According to DD-RSH-CAM, Sb on B's site in cubic BAs (F-43m) has a shortest Sb–As bond length, q = 0 of 2.47 Å and an off-center displacement of Sb (charge state 0) of 0.38 Å.